DFT results

As2AlNP2 [P3m1] / r²SCAN+rVV10 / computed energy gap: 0.00 eV
pyrite-type ruthenium oxide / SCAN / computed energy gap: 0.00 eV; vs expt.: RuO2 (rutile, P42/mnm): band gap = 0 eV (metallic, no gap)
chromium silicon telluride (CrSiTe3), two-dimensional structure, +3% equibiaxial in-plane strain / HSE06 / computed energy gap: 1.29 eV
Zn3CdSTe3 [Pm], +2% (001) biaxial strain / HSE06@PBE / computed energy gap: 1.50 eV
2H-gallium(III) arsenide, -1.5% uniaxial deformation along [11-20] / GW (G₀W₀@PBE) / computed energy gap: 1.35 eV; vs expt.: unstrained GaAs (F-43m): band gap = 1.43 eV (bulk)
Ga4P3As [P-4m2], -2.4% biaxial strain in the (001) plane, other dimensions held / HSE06@PBE / computed energy gap: 1.79 eV; vs expt.: GaP0.75As0.25 (alloy, F-43m): band gap = 2.12 eV (300 K, indirect, single-crystal epitaxial film, optical measurement)
TiPdS4 [P2/m] / WC / computed energy gap: 0.00 eV
CaB12Si [P4/mmm] / PBEsol (remark: doubtful: the gap is so narrow that the bands may be crossed or inverted) / computed energy gap: 0.08 eV
Ge2SbAlSe5 [P3m1], -0.8% (0001) biaxial strain / rev-vdW-DF2 / computed energy gap: 0.19 eV
SnGeSe2 [Cm] / HSE06 (remark: doubtful: the step to a band edge, which was taken from another method's bands, may not hold here) / computed energy gap: 0.00 eV
GeSi5N8 [I-4] / HSE06@PBE / computed energy gap: 5.15 eV
BiLi2SbO6 [R3] / PBE0@PBE / computed energy gap: 3.96 eV